{"formula": "In2GaAlO6", "sg": "P-6m2", "case": "silicon dopant on an aluminum site (Si_Al), 1 out of 4", "xc": "MACE-MPA-0 (machine-learned potential)", "ΔE_sub [eV]": 1.29}
{"formula": "epsilon-InSe", "sg": "P-6m2", "case": "neutral indium-on-selenium antisite (In_Se) (site 1 of 2), 32-atom simulation cell, -2% equibiaxial strain parallel to (0001)", "xc": "PBE+D4", "remark": "doubtful: the moment doesn't fit the electron count, so bands are partly filled on this k-mesh", "total magnetic moment per cell [Bohr magnetons]": 0.556, "maximum atom-resolved spin moment [Bohr magnetons]": 0.146}